TiAl₂, (010) slab, approx. thickness 12 Å, Co instead of the outermost Al by DFT (PBE) (remark: doubtful) => highest spin magnetic moment among all atomic sites 0.350 μB
CoNiTi₂O₆ (R3, no. 146) by HSE03 (remark: not the ground state) => highest spin magnetic moment among all atomic sites 2.581 μB
CrBr3 (R-3), sheet, 2 layers by DFT-LDA => highest spin magnetic moment among all atomic sites 2.776 μB
magnesium telluride (MgTe) (P6₄22, no. 181), V(Mg) (q = 0), 24-atom host supercell by DFT (PBE) => highest spin magnetic moment among all atomic sites 0.000 μB
corundum divanadium trioxide by RPBE => highest spin magnetic moment among all atomic sites 1.056 μB; vs lab value: ordered moment 1.2 μB (for V)
LiBaGaF₆ (P312, no. 149), V(F) (q = 0), 27-atom host supercell by DFT (PBE) (remark: doubtful) => highest spin magnetic moment among all atomic sites 0.346 μB
CrAlO₂Cl₂ (Pmm2, no. 25) by rev-vdW-DF2 => highest spin magnetic moment among all atomic sites 2.808 μB
Ba2SrSn3O9 (P4/mmm), Ga substituting for Sn (site 1 of 2), 1 in 6 by LAK => highest spin magnetic moment among all atomic sites 0.146 μB
SnO2, (001) film, about 8 Å thick, with V for the outermost Sn by DFT (PBE) => highest spin magnetic moment among all atomic sites 0.961 μB
Ni₂SbPS₆ (P31m, no. 157) by DFT-LDA => highest spin magnetic moment among all atomic sites 0.307 μB
CrMnAs₂, (010) slab, approximately 12 Å thick, indexed in the ordered unit cell, with Mo on the outermost Cr sites by DFT (PBEsol) (remark: doubtful) => highest spin magnetic moment among all atomic sites 1.909 μB
ordered AlP₀.₅As₀.₅ (R3m, no. 160), V(Al) (q = 0) (next to 3 As and 1 P), 52-atom host supercell by DFT (PBEsol) => highest spin magnetic moment among all atomic sites 0.107 μB